DFT results

With transition-state theory on r2SCAN-D4//PBE0-D3(BJ), we obtain for the gas-phase reaction GaMe2(NEt2) → GaMe2(NHEt) + C2H4 (remark: not checked against measurements) a log10 of the high-pressure rate constant in s⁻¹ (200 °C) of -16.6, a log10 of the high-pressure rate constant in s⁻¹ (300 °C) of -11.3 and a log10 of the high-pressure rate constant in s⁻¹ (400 °C) of -7.5.
With transition-state theory on ωB97M-V//PBE0-D3(BJ), we obtain for the gas-phase reaction SbH2(NEt2) → SbH3 + EtN=CHMe (remark: not checked against measurements) a log10 of the high-pressure rate constant in s⁻¹ (200 °C) of -15.9, a log10 of the high-pressure rate constant in s⁻¹ (300 °C) of -10.8 and a log10 of the high-pressure rate constant in s⁻¹ (400 °C) of -7.1.
With transition-state theory on r2SCAN-D4//PBE0-D3(BJ), we obtain for the gas-phase reaction Ta(OEt)5 → Ta(OH)(OEt)4 + C2H4 (remark: not checked against measurements) a log10 of the high-pressure rate constant in s⁻¹ (200 °C) of -13.4, a log10 of the high-pressure rate constant in s⁻¹ (300 °C) of -8.7 and a log10 of the high-pressure rate constant in s⁻¹ (400 °C) of -5.3.
Calculations on the gas-phase reaction GaMe2(OMe) → GaHMe2 + HCHO with transition-state theory on ωB97M(2)//PBE0-D3(BJ) (remark: not checked against measurements; the saddle lies below the separated products) yield a log10 of the high-pressure rate constant in s⁻¹ (200 °C) of -4.1, a log10 of the high-pressure rate constant in s⁻¹ (300 °C) of -1.1 and a log10 of the high-pressure rate constant in s⁻¹ (400 °C) of 1.0.
Calculations on the gas-phase reaction SiH2(NMe2)2 → SiH3(NMe2) + MeN=CH2 with transition-state theory on PBE0-D3(BJ) (remark: not checked against measurements) yield a log10 of the high-pressure rate constant in s⁻¹ (200 °C) of -18.6, a log10 of the high-pressure rate constant in s⁻¹ (300 °C) of -13.1 and a log10 of the high-pressure rate constant in s⁻¹ (400 °C) of -9.2.
With transition-state theory on ωB97M(2)//PBE0-D3(BJ), we obtain for the gas-phase reaction AlMe2(OEt) → AlMe2(OH) + C2H4 (remark: not checked against measurements) a log10 of the high-pressure rate constant in s⁻¹ (200 °C) of -16.6, a log10 of the high-pressure rate constant in s⁻¹ (300 °C) of -11.3 and a log10 of the high-pressure rate constant in s⁻¹ (400 °C) of -7.6.
Calculations on the gas-phase reaction WHBr4 → WBr3 + HBr with transition-state theory on ωB97M-V//PBE0-D3(BJ) (remark: not checked against measurements; unsure, as CCSD(T) disagrees; spin-contaminated; the products need a change of spin) yield a log10 of the high-pressure rate constant in s⁻¹ (200 °C) of -4.3, a log10 of the high-pressure rate constant in s⁻¹ (300 °C) of -1.1 and a log10 of the high-pressure rate constant in s⁻¹ (400 °C) of 1.2.
With transition-state theory on r2SCAN-D4//ωB97M-V, we obtain for the gas-phase reaction MoHBr3 → MoBr2 + HBr (remark: not checked against measurements; the products need a change of spin) a log10 of the high-pressure rate constant in s⁻¹ (200 °C) of -15.7, a log10 of the high-pressure rate constant in s⁻¹ (300 °C) of -10.4 and a log10 of the high-pressure rate constant in s⁻¹ (400 °C) of -6.7.
With transition-state theory on r2SCAN-D4//PBE0-D3(BJ), we obtain for the gas-phase reaction AlH2(iBu) → AlH3 + Me2C=CH2 (remark: not checked against measurements; the saddle lies below the separated products) a log10 of the high-pressure rate constant in s⁻¹ (200 °C) of 4.3, a log10 of the high-pressure rate constant in s⁻¹ (300 °C) of 5.8 and a log10 of the high-pressure rate constant in s⁻¹ (400 °C) of 6.8.
Calculations on the gas-phase reaction B(vinyl)3 → BH(vinyl)2 + C2H2 with transition-state theory on r2SCAN-D4//PBE0-D3(BJ) (remark: not checked against measurements) yield a log10 of the high-pressure rate constant in s⁻¹ (200 °C) of -10.0, a log10 of the high-pressure rate constant in s⁻¹ (300 °C) of -5.7 and a log10 of the high-pressure rate constant in s⁻¹ (400 °C) of -2.6.
Calculations on the gas-phase reaction Si(vinyl)(NMe2)3 → SiH(NMe2)3 + C2H2 with transition-state theory on r2SCAN-D4//PBE0-D3(BJ) (remark: not checked against measurements) yield a log10 of the high-pressure rate constant in s⁻¹ (200 °C) of -25.0, a log10 of the high-pressure rate constant in s⁻¹ (300 °C) of -18.2 and a log10 of the high-pressure rate constant in s⁻¹ (400 °C) of -13.5.
With transition-state theory on CCSD(T)//PBE0-D3(BJ), we obtain for the gas-phase reaction SnH3(SMe) → SnH2 + MeSH (remark: not checked against measurements) a log10 of the high-pressure rate constant in s⁻¹ (200 °C) of -5.8, a log10 of the high-pressure rate constant in s⁻¹ (300 °C) of -2.4 and a log10 of the high-pressure rate constant in s⁻¹ (400 °C) of 0.0.
With transition-state theory on ωB97M(2)//PBE0-D3(BJ), we obtain for the gas-phase reaction SiH3(NHMe) → SiH4 + HN=CH2 (remark: not checked against measurements) a log10 of the high-pressure rate constant in s⁻¹ (200 °C) of -25.9, a log10 of the high-pressure rate constant in s⁻¹ (300 °C) of -19.1 and a log10 of the high-pressure rate constant in s⁻¹ (400 °C) of -14.4.
With transition-state theory on ωB97M(2)//ωB97M-V, we obtain for the gas-phase reaction Ta(NEt)Et3 → Ta(NEt)HEt2 + C2H4 (remark: not checked against measurements; the saddle lies below the separated products) a log10 of the high-pressure rate constant in s⁻¹ (200 °C) of -1.1, a log10 of the high-pressure rate constant in s⁻¹ (300 °C) of 1.2 and a log10 of the high-pressure rate constant in s⁻¹ (400 °C) of 2.8.
Calculations on the gas-phase reaction Hf(NMe2)3(StBu) → Hf(NMe2)3(SH) + Me2C=CH2 with transition-state theory on CCSD(T)//PBE0-D3(BJ) (remark: not checked against measurements) yield a log10 of the high-pressure rate constant in s⁻¹ (200 °C) of -11.3, a log10 of the high-pressure rate constant in s⁻¹ (300 °C) of -6.8 and a log10 of the high-pressure rate constant in s⁻¹ (400 °C) of -3.6.
Calculations on the gas-phase reaction AsH2(iPr) → AsH + C3H8 with transition-state theory on ωB97M(2)//ωB97M-V (remark: not checked against measurements; the products need a change of spin) yield a log10 of the high-pressure rate constant in s⁻¹ (200 °C) of -9.4, a log10 of the high-pressure rate constant in s⁻¹ (300 °C) of -5.5 and a log10 of the high-pressure rate constant in s⁻¹ (400 °C) of -2.7.